β-Ga2O3 (C2/m), C on Ga's site, tetrahedral Ga site, charge +1, C relaxed off the site, no free-carrier scattering, 1e20 defects/cm³
functional: HSE06 (partly with r2SCAN force constants) + T-matrix and Boltzmann transport
remark: the same calculation in r2SCAN missed its lab check on dopants that give free carriers; the defect's scattering is probably a little low; the longest shear waves are probably too slow
mean phonon-defect scattering rate from the force-constant change alone (1 THz): 0.97 ns⁻¹

unimolecular gas-phase decomposition of AuCl(N<sub>2</sub>) to AuCl + N<sub>2</sub>
functional: CCSD(T)//ωB97X-D3(BJ)
remark: not checked against measurements
bond dissociation energy at 0 K: 1.19 eV